Simulation summary

Formula & Space group & Theory & Bulk modulus [GPa] \\
\hline
Sc$_{3}$Rh$_{2}$Pt$_{7}$ & P4/mmm, #123 & r2SCAN & 217 \\